| Crystal | Case | Method | Remark | Piezoelectric constant d33,f of a clamped film (along c) [pm/V] |
|---|---|---|---|---|
| Si-alloyed polar Pca2₁ Hf0.25Zr0.75O2 with Si on 6.25% of cation sites | stress-free, one quasi-random Zr23Hf7Si2O64 cell, single domain, axis 1 the long one and 3 along the polarization as counted from fluorite | DFT (LDA) | not checked against measurements; a more distorted form of the stress-free polar phase is lower | -5.39 |